formula	space group	method	remark	net magnetization [μB/atom]	observed
CoNiIn3	C222	DFT (LDA)	the magnetic order is undecided	0.15	-
Al2(CN2)3	R-3c	DFT-r2SCAN	-	0.00	-
Ga2ZrO5	P4/mmm	DFT-r2SCAN	-	0.00	-
Hf2TiO6	C2/c	DFT-r2SCAN	-	0.00	-
Bi2Sb2PoTe2	R-3m	r2SCAN+rVV10	-	0.00	-
LiBe2AlP2Se	P63	DFT-r2SCAN	-	0.00	-
CdZn2Be2Te5	C2	r2SCAN+rVV10	-	0.00	-
NiAlSi	P-62m	DFT-r2SCAN	-	0.00	-
TaCr2C2P	P63/mmc	DFT-PBEsol	-	0.00	-
SrB2O3F2	P321	DFT-HSE06	-	0.00	-
BiNi3O6	R-3m	r2SCAN+U+rVV10	-	0.00	-
LaHfO2(AsO4)	C2/c	r2SCAN+rVV10	-	0.00	-
ZnInSbTe	R3m	r2SCAN+rVV10	-	0.00	-
CrHfNSe2	P21/m	r2SCAN+rVV10	-	0.00	-
TaFeAl2	P1	DFT-r2SCAN	-	0.22	-
Rh2FeSb	I4/mmm	DFT-r2SCAN	-	0.90	Rh2FeSb (phase not stated): saturation moment per atom = 0.7 μB (77 K, in 7 kOe)
CoAl2Se4	Pna21	r2SCAN+rVV10	-	0.00	-
TiIn2Ge	I4/mmm	DFT-r2SCAN	the magnetic order is undecided	0.07	-
orthorhombic disilver sulfate	Fddd	r2SCAN+rVV10	-	0.00	-
Ca2C3	C2/m	r2SCAN+rVV10	-	0.00	-
KSrRhNbO6	Fddd	DFT-PBEsol	-	0.11	-
Nb3Mn5Al2	I4/m	DFT-r2SCAN	-	1.11	-
Cr2InC	P63/mmc	DFT-r2SCAN	-	0.00	-
RuReO4	P-421m	DFT-r2SCAN	-	0.00	-
Mn5PtAs2	I4/mmm	r2SCAN+rVV10	-	0.44	-
Fe12Pd4N3	Pmm2	DFT-r2SCAN	-	1.87	-
CaGa2WTe6	P-1	DFT-r2SCAN	-	0.00	-
Au3SbSe4	P2/c	r2SCAN+rVV10	-	0.00	-
SnW2Se6	R-3m	r2SCAN+rVV10	-	0.00	-
BiSi2O4	P2221	r2SCAN+rVV10	-	0.00	-
Al2C	Pa-3	DFT-r2SCAN	-	0.00	-
AgScMoO5	Pca21	DFT-r2SCAN	-	0.00	-